Crystal; Space group; Case; Functional; Remark; Result
CoNi; -; (001) film, thickness ≈ 8 Å, indexed as {10-11} in the underlying hexagonal cell; PBEsol; -; "density of states within about 0.2 eV of the Fermi energy 1.234 states/eV per atom; near-EF spin polarization -74.60 %; largest on-site spin moment 1.742 μB"
La; -; (0001) film, about 15 Å thick; LDA; -; density of states within about 0.2 eV of the Fermi energy 2.464 states/eV per atom
V2NiCu; P4/mmm; (110) surface, 8.8 Å film; r2SCAN; -; density of states within about 0.2 eV of the Fermi energy 1.027 states/eV per atom
BaRhAg2In4; R-3m; -; BEEF-vdW; -; density of states within about 0.2 eV of the Fermi energy 0.411 states/eV per atom
Ag4Cu; Cmcm; (100) surface, 4.0 Å film; PBEsol; doubtful; density of states within about 0.2 eV of the Fermi energy 0.400 states/eV per atom
Au2Cu13; P-1; (001) surface, 11.0 Å film; r2SCAN; -; density of states within about 0.2 eV of the Fermi energy 0.312 states/eV per atom
Pd5Al6; C2/m; (010) slab, 12.6 Å thick; r2SCAN; -; density of states within about 0.2 eV of the Fermi energy 0.322 states/eV per atom
Sc4AgZn2Al; R-3m; -; HSE06; -; density of states within about 0.2 eV of the Fermi energy 0.493 states/eV per atom
RuIr4Co3; P4/mmm; (110) slab, 3.7 Å thick; r2SCAN+SOC; -; "density of states within about 0.2 eV of the Fermi energy 0.909 states/eV per atom; largest on-site spin moment 2.084 μB; maximum absolute site-resolved orbital moment m_orb 0.104 μB"
NbPdSi; Pnma; (010) slab, 9.4 Å thick; HSE06; -; density of states within about 0.2 eV of the Fermi energy 0.540 states/eV per atom
Ti5Pt4Pd; P4/mmm; (110) slab, 5.9 Å thick; r2SCAN; -; density of states within about 0.2 eV of the Fermi energy 1.243 states/eV per atom
CoPdNi3; R3m; -; PBEsol; -; "density of states within about 0.2 eV of the Fermi energy 1.318 states/eV per atom; near-EF spin polarization -72.32 %; Voigt–Reuss–Hill shear modulus 99.92 GPa; VRH Young's modulus 260.8 GPa; C11 390.9 GPa; C12 155.4 GPa"
Sc4Pd2AgIn; R-3m; (10-10) slab, 4.1 Å thick; HSE06; -; density of states within about 0.2 eV of the Fermi energy 0.839 states/eV per atom
ordered Ba0.5Sr0.5; I4_1/amd; (110) slab, 10.1 Å thick; N12-SX; -; density of states within about 0.2 eV of the Fermi energy 0.944 states/eV per atom
MgVN2; R-3m; -; r2SCAN; -; "density of states within about 0.2 eV of the Fermi energy 0.217 states/eV per atom; average Fermi velocity 2.112 10⁵ m/s; near-EF spin polarization 70.94 %; largest on-site spin moment 0.894 μB"
PtB; P-3m1; (11-20) surface, 6.1 Å film; HISS+SOC; -; density of states within about 0.2 eV of the Fermi energy 0.171 states/eV per atom
PtGaSi; P4/nmm; (100) slab, 10.2 Å thick; PBEsol; doubtful; density of states within about 0.2 eV of the Fermi energy 0.381 states/eV per atom
TaNb11; Immm; (001) slab, 4.9 Å thick; HSE06; -; density of states within about 0.2 eV of the Fermi energy 0.599 states/eV per atom
Rh2ZnSn4; R-3m; (10-11) surface, 11.1 Å film; HSE12s; doubtful; density of states within about 0.2 eV of the Fermi energy 0.426 states/eV per atom
Co3Ga4; R-3m; (0001) surface, 19.2 Å film; LDA; -; density of states within about 0.2 eV of the Fermi energy 0.684 states/eV per atom
NbRhNi2; Pmmn; (001) slab, 9.2 Å thick; PBEsol; -; density of states within about 0.2 eV of the Fermi energy 0.796 states/eV per atom
LaIrIn2; Cmcm; (010) slab, 5.1 Å thick; HSE06; -; density of states within about 0.2 eV of the Fermi energy 0.751 states/eV per atom
La2Ni3Ge; P-6m2; (11-20) slab, 8.2 Å thick; PBEsol; -; density of states within about 0.2 eV of the Fermi energy 0.973 states/eV per atom
CaNi2Ga2; P4/nmm; -; mBEEF; -; density of states within about 0.2 eV of the Fermi energy 0.568 states/eV per atom